Computed values

Crystal, Symmetry, System, Functional, Remark, Result
theta-aluminium oxide, "C2/m, No. 12", "F-on-O substitution next to H at an interstitial site, charge +1, spin 1/2, on the O site with 3 Al at a mean 1.83 Å, about C1 symmetry, nucleus: F with 3 Al at 1.86 to 2.13 Å, part of the defect, 2.19 Å from the atom with the most spin", HSE06, this charge is never the stable one, site spin magnetisation (Voronoi-cell integration) 0.029 electrons; PAW-sphere s spin population of the atom 0.004 electrons; integrated p spin density inside the atomic PAW sphere 0.018 electrons
tetragonal rutile stannic oxide, -, "N-on-O substitution next to a Zn-on-Sn substitution, ground-state structure at each charge state q", r²SCAN, not checked against measurements, "(+2/0) CTL above the VBM 1.25 eV; dε(+2/0)/dP, referenced to the VBM -8 meV/GPa; ∂(E_CBM − ε(+2/0))/∂P 62 meV/GPa"
wurtzite AlN with As on 4.17% of the anion sites, -, "stress-free, Al48N46As2 cell, uniform polarization reversal through the layered hexagonal structure", r²SCAN, the same calculation in r2SCAN+rVV10 missed its lab check; real films switch at far lower fields, "homogeneous-switching coercive field from the path's steepest slope, forward 45.9 MV/cm; backward-switching intrinsic Ec, from the steepest gradient of the energy–polarization path 45.9 MV/cm"
amorphous indium gallium zinc oxide with an atomic ratio of In:Ga:Zn = 5:1:3, -, "O atom (bonded to 3 In and 1 Zn; 3.56 Å from the defect) at interstitial H (charge -1; as H on metal; nearest metals In at 2.0 Å, In at 2.0 Å, Zn at 2.6 Å, Zn at 3.0 Å and Ga at 3.2 Å)", HSE06 on r2SCAN geometries, such values missed their lab check; a learned potential made the glass; usually not the lowest form at this charge, NQCC C_Q for ¹⁷O 2.55 MHz
"a 6-atom Sb cluster on Si(100)-(2×1), with one H on each dimer atom", -, "lowest form found, unreacted with the surface", rev-vdW-DF2, the same calculation in r2SCAN+rVV10 missed its lab check; rests on an intact structure that is metastable against reacting with the surface, Eb/n relative to isolated adatoms (positive = attractive) 2.03 eV; E_detach (one atom to an isolated adatom) 2.65 eV; Eb = (E_slab + n E_atom − E_cluster/slab)/n 2.51 eV; energy cost of dividing into two surface-bound clusters with 4 and 2 atoms 1.39 eV; energy cost of dividing into two surface-bound clusters with 3 and 3 atoms 2.85 eV
GaCl2(H2O)–NHGa(OH)2(H2O) in an aqueous environment, -, "starting structure, before any attack on the bond at the dash", ωB97M-V/SMD//B3LYP-D4, -, Wiberg bond index (WBI) for the Ga-N bond to the departing group 0.54; IAO net charge q(Ga) of the central atom 1.06 e; q_IAO(leaving N) -0.95 e; ε_HOMO -10.791 eV; LUMO energy (may be a diffuse state) 0.265 eV
reconstruction of clean monoclinic HfO2(001) in which S was then put in place of O at 2.8 per nm², -, "recoil ejection of HfS from the surface, single trajectory, E_recoil = 18.43 eV, HfS with its bridging ligands kicked collectively along the outward normal, 4 Hf–O + 1 Hf–S + 1 S–Hf bonds to the surface, Hf depth 1.16 Å below the top atom, cell area 1.06 nm², 0 K, leaving fragment = kicked atoms + ligands still attached − any lost", r2SCAN molecular dynamics, -, out-of-plane kinetic energy of the departing fragment at 128.03 fs 3.05 eV; out-of-plane kinetic energy of the departing fragment at 161.03 fs 2.00 eV; out-of-plane kinetic energy of the departing fragment at 201.88 fs 1.34 eV; out-of-plane kinetic energy of the departing fragment at 247.37 fs 1.16 eV
NbOI2 monolayer (NbOI2 structure type), -, "strain -1% biaxial, cell's pair of metals displaced oppositely, in-plane cell taken from the polar phase", r2SCAN+rVV10, not checked against measurements, E_tot − E_tot(polar) 0.6 meV per 8-atom cell
"Ba+Ta co-substituted ZrO2 with the tetragonal P42/nmc structure (cation-site fractions: 6.25% Ba, 12.5% Ta)", -, "stress-free, Zr26Ta4Ba2O64 SQS supercell, one configuration", PBEsol, "not checked against measurements; the tetragonal cell is distorted, and is tetragonal only on average", calculated energy gap (counting any defect levels) 3.45 eV
MgO, Fm-3m, "B on Mg's site next to Na on Mg's site, charge +1, spin 1/2, about C1 symmetry, nucleus: O with 5 Mg at 2.02 to 2.06 Å, 3.14 Å from the atom with the most spin", HSE06, -, smallest-magnitude principal value of the ¹⁷O hyperfine tensor 1.11 MHz; ¹⁷O principal hyperfine coupling constant (middle by magnitude) 1.15 MHz; principal component of A(¹⁷O) with the largest absolute value -10.1 MHz; core spin-polarisation contribution to A_iso(¹⁷O) 2.98 MHz
amorphous SiOₓ with x = 1.5 (modelled as Si44O66), -, "reaction Si-Si + H2 → Si-H + H-Si of one molecule with one Si-Si bond, lowest found in a search over such bonds", PBE0-D3(BJ) on r2SCAN+rVV10 geometries, the same calculation in r2SCAN+rVV10 missed its lab check on reaction energies; the glass is a bond-switching model, "reaction energy ΔE referenced to the isolated molecule and the bare glass, negative if favorable -0.81 eV"
magnesium aluminum oxide spinel, "Fd-3m, No. 227", Ta-on-Mg substitution, r²SCAN, the spin is unsure, Ta local moment for q = +1 (PAW sphere) 1.46 Bohr magnetons; Ta local moment for q = 0 (PAW sphere) 1.77 Bohr magnetons; Ta local moment for q = -1 (PAW sphere) 1.08 Bohr magnetons
Zn2SnO4 (P4122) with Ta on 12.5% of the Sn sites (1.5×10²¹ cm⁻³), -, "periodic array of neutral dopants, at the undoped r2SCAN lattice, no spin-orbit coupling", HSE06 on r2SCAN geometries, this method missed its lab check, rigid-band optical mass m*_opt along c of the undoped crystal at matched electron density 0.449 m0; basal-plane (⊥ c) electron conductivity mass of the pristine host under equivalent rigid-band n-type doping 0.457 m0
Ta2N (tantalum heminitride), "P-31m, No. 162", "Y diffusion via vacancies, occupying the Ta lattice site, associated with a missing Ta atom", optB86b-vdW on r2SCAN geometries, the same calculation in r2SCAN missed its lab check, extrinsic diffusion activation energy (fixed vacancy concentration) 3.48 eV
OH-terminated α-cristobalite SiO2(101) with 4.9 single Si-OH groups per nm², -, "band of the symmetric C-H stretch of CH3 bonded to Si (2 modes per cell) at the reacting site after the step O-H* + SiMe3(NC4H8) → O-SiMe2(NC4H8)* + CH4, simulation cell of 1.6 nm²", PBEsol, such values missed their lab check in r2SCAN+rVV10; the product may have lower forms, intensity-weighted mean harmonic frequency 2949 cm^-1
gaseous WCp(CO)2(NO), -, name: dicarbonyl(cyclopentadienyl)(nitrosyl)tungsten, binary-encounter-Bethe (BEB) theory on G0W0 levels//ωB97X-D3(BJ), not checked against measurements, electron-impact TICS at 50 eV 25.0 Å²; electron-impact TICS at 70 eV 26.7 Å²; electron-impact TICS at 100 eV 26.4 Å²; electron-impact TICS at 200 eV 21.4 Å²; electron-impact TICS at 500 eV 12.9 Å²; electron-impact TICS at 1000 eV 7.87 Å²
(111)-oriented TiN with one NH on every N site of the next growth layer, -, "O atom (bonded to C and Hf; accepting an H bond from N; one of 4 alike) of intact adsorbed Hf(OMe)4, θ = 1.08 nm⁻²", RPBE ΔSCF on r2SCAN+rVV10 geometries, "its lab check passed, but had no case like this; an idealized termination; the hole is probably overscreened in this small cell", "O 1s core-level binding energy (CLBE, Fermi-level reference, aligned to one measured peak) 530.59 eV"
Ge (germanium), -, "C at a substitutional site next to a vacancy, at the measured lattice, charge -3, spin 1/2, about Cs symmetry, nucleus: Ge with 1 C at 1.99 Å and 3 Ge at 2.49 to 2.51 Å, 1.99 Å from the atom with the most spin, mean of 3 alike", HSE06, the isotropic part lacks core polarization, ⁷³Ge principal hyperfine coupling constant of smallest magnitude 11.1 MHz; ⁷³Ge principal hyperfine coupling constant of intermediate magnitude 12.4 MHz; germanium-73 hyperfine interaction along the principal axis of strongest coupling 13.0 MHz
Si2N2O, Cmc21, "B on Si's site next to N on O's site, charge +1, spin 1/2, about C1 symmetry, nucleus: Si with 1 O at 1.60 Å and 3 N at 1.70 to 1.81 Å, 2.68 Å from the atom with the most spin", PBEsol on HSE06 geometries, -, site spin magnetisation (Voronoi-cell integration) 0.020 electrons
a free-standing (010) film of 5 cation layers cut from polar orthorhombic (Pca21) ZrO2, -, "polar axis c, bare", r2SCAN+rVV10, not checked against measurements; it may have no barrier to the lower form; only metastable, "effective coordination number in cation layer 5, counted from the surface with the higher vacuum level 5.4"
GaN (gallium(III) nitride), -, "B at an interstitial site, defect charge of +1", r2SCAN + T-matrix, not checked against measurements; the defect's scattering is probably a little low; a charged defect's resonance can depend on the cell's size, "lowest resonance frequency in phonon scattering from the phase shifts, including broad resonances 4.0 THz"
sigma-9 (114)[1-10] symmetric tilt grain boundary in bcc W containing N, -, A = 0.85 nm² per solute, r²SCAN, only its sign was checked against measurements, "ΔW_sep per solute atom (Rice-Wang), as-cleaved solute site, negative for embrittlement -0.66 eV; W_sep(segregated) − W_sep(clean), as-cleaved solute position -0.12 J m⁻²"
V_O in a-In-W-Zn-O (In:W:Zn = 3:1:2), -, "averaged over sites, EF = CBM, ½O2 reference", HSE06 (relaxed in HSE06), "a learned potential made the glass; not checked against measurements; single trapped electrons weren't searched, and may be lower in hybrids", formation energy at charge +2 3.83 eV
reaction Ti(N(CH3)2)2Cl2* → Ti(CH3NCH2)(N(CH3)2)Cl2* + H* on Si-terminated C54-TiSi2(111) precovered with 8.8 Cl per nm², -, A = 1.36 nm², rev-vdW-DF2, "the barrier may be too high, as the path starts above the reactants' lowest state; the surface itself rearranges; counts from the reactant's rearranged layer; the top may be too high, as its layer is in a higher form than the reactant's; the search may have missed a lower arrangement of the layer; may include a further rebuilding of the surface", length of the breaking C-H bond in the transition state 1.85 Å; magnitude of the imaginary frequency at the transition state in the rigid-slab approximation 538 cm^-1; transition-state net Bader charge of the adsorbate 0.09 e; zero-point energy contribution to the forward activation barrier -0.16 eV
interstitial Ga near the interface of amorphous Al2O3 on amorphous InGa3Zn2O8, -, "1.8 Å into the amorphous InGa3Zn2O8 from interface 1, bonded to 4 O at charge +3, bonded to 3 O + 1 Zn at charge +1, Fermi level at the VBM of amorphous InGa3Zn2O8, against α-Ga", HISS, one site in one model; not converged with the cell's size; a hybrid's energy for a metal is a doubtful reference; not checked against measurements, formation energy of the defect with charge q = +2 -6.13 eV
V_O near the interface of HfO2/SiO2 on Si0.75Ge0.25(001) pseudomorphically strained to Si, -, "interface 1 (upper Si0.75Ge0.25(001) against SiO2) + 1.3 Å into a-SiO2, site with 2 bonded Si", HSE06, one site in one model; a metastable level; not converged with the cell's size; this method missed its lab check, "defect level above the Si0.75Ge0.25 VBM for a change of charge from +2 to +1 with atoms frozen in the initial-state geometry 0.71 eV; reorganization energy in the final charge state, q = +2 → +1 0.55 eV; offset ΔQ of the potential energy minima in the configuration coordinate diagram, +2/+1 3.5 amu^½ Å"
H2/Rh(100), -, -, detailed balance with unit sticking on r2SCAN+rVV10//rev-vdW-DF2, "the same calculation in rev-vdW-DF2 missed its lab check on binding energies; some starts fell apart, so it may be short-lived", log10 k_des (s⁻¹) at 200 °C 11.0; log10 k_des (s⁻¹) at 300 °C 11.0; log10 k_des (s⁻¹) at 400 °C 11.0
bare wurtzite ZnO(10-10), -, "surface Zn atom (bonded to 3 O, and to N of the adsorbate; 0.1 Å above the adsorbate-free surface's top heavy atom; one of 2 alike) beside the adsorbed product of the step ZrCp(NMe2)3 → Zr(C5H5)(NMe2)2* + NMe2*, coverage 0.75 per nm²", r2SCAN ΔSCF on r2SCAN+rVV10 geometries, "its lab check passed, but had no case like this; its calibration, in a metal, may not carry over; the product may have lower forms", "Zn 2p3/2 core-level binding energy (CLBE, from the surface's pre-adsorption vacuum level, aligned to one measured peak) 1025.92 eV"
MoCl5(a) → MoCl4(a) + Cl(a) on Si-terminated Mo3Si(110) predosed to a coverage of 14.8 H atoms/nm², -, A = 1.35 nm², rev-vdW-DF2, "this method missed its lab check on clean surfaces' barriers; the layer rearranges into a higher form than its reference, and a lower one may exist; a lower path, on which other bonds change too, may exist; any barrier to entering the layer is left out", transition-state energy relative to the gas-phase reactant -2.85 eV
ZnTe (zinc telluride), -, "Al-on-Zn substitution, defect charge of +1", HSE06, -, separation between the aluminum atom and each of its 4 nearest tellurium atoms 2.64 Å; Al–Te stretching force constant for the 4 nearest Te neighbors 4.9 eV/Å²
"Rh-doped Ru(10-11) (one substitutional dopant, site 0.3 Å below the surface)", -, -, r2SCAN+rVV10 on rescaled rev-vdW-DF2 geometries, the same calculation in rev-vdW-DF2 missed its lab check on pure metals, energy to replace one ruthenium atom with rhodium using the elemental solids as reservoirs -0.39 eV; energy of the impurity at this site relative to the same kind of site 4.4 Å deep (negative means more stable here) -0.36 eV
bare Al(111), -, "ordered monolayer of the alkyne C20H38 (R-C≡CH → RCC* + ½ H2, R = octadecyl), 4.15 molecules per nm², 2 per cell", BEEF-vdW on rev-vdW-DF2 geometries, not checked against measurements; a thicker slab binds a little more weakly, reaction energy per molecule relative to the uncoated surface and gas-phase molecules (negative = favorable) -1.63 eV